r²SCAN predicts that intermetallic LaPd$_4$Al$_3$ in C2/m, monoclinic (+2% biaxial strain parallel to (0001), zero out-of-plane strain) has an average distance from each atom to its closest neighbor of 2.641 Å, a shortest La–neighbor distance in the first coordination shell of 3.204 Å and a first-shell La bond distance (max.) of 3.206 Å. r²SCAN gives intermetallic RuMnPt$_3$Ni in P4mm, tetragonal (at 2 GPa) (remark: doubtful) a net magnetization of 0.76 μ_B/atom. EAM (force field) predicts that intermetallic Pt$_3$Ag$_5$ in P4/mmm, tetragonal has an elastic-constant Debye temperature T$_D$ of 219.9 K. r²SCAN predicts that Sn$_2$PbCdTe$_4$ (tin lead cadmium telluride) in Cmmm, orthorhombic has a polycrystalline shear modulus in the Voigt-Reuss-Hill approximation of 22.66 GPa, a Young's modulus (Voigt–Reuss–Hill average) of 58.35 GPa, a Voigt-Reuss-Hill Poisson ratio ν$_{VRH}$ of 0.287, a longitudinal sound velocity v$_l$ (polycrystalline) of 3.301 km s⁻¹, a shear sound speed (polycrystalline) of 1.803 km s⁻¹ and an elastic-constant Debye temperature T$_D$ of 189.0 K.